Computed values

| Formula | Space group | Theory | Volume [Å³ per atom] |
|---|---|---|---|
| orthorhombic ordered Ba₀.₅Ca₀.₅MgZn | Amm2, No. 38 | SevenNet-0 (machine-learned potential) | 27.1 |